Within PBEsol, Si-site B (BSi) in ordered CaGe0.5Si0.5N2 in I-4, tetragonal (1 out of 4) is found to have a calculated largest gap near E_F of 3.408 eV and a calculated ε(lowest unoccupied) − ε(highest occupied) of 0.000 eV. Within HISS, the (001) surface of lacunar spinel V4GeSe8 in F-43m (10.0 Å film) is found to have a net magnetic moment μ of 0.61 Bohr magnetons per atom. Ir-site Ag (AgIr) in IrNiCu2Al4 in Cmm2, orthorhombic (1 out of 4) was studied in r2SCAN, where its near-Fermi-level density of states (DOS, window half-width ≈ 0.4 eV) equals 0.274 states/eV per atom. Within r2SCAN, the (010) surface of Sc5S6 in C2/m (10.9 Å film) is found to have a near-Fermi-level density of states (DOS, window half-width ≈ 0.2 eV) of 0.539 states/eV per atom.